First-principles data

[PBEsol+D3(BJ)] Ag2ZnGeS4 (space group Pc), on the lattice of Ag2ZnSiS4: calculated direct band gap = 1.294 eV [measured: unstrained Ag2ZnGeS4 (tetragonal, I-42m): band gap 2.5 eV]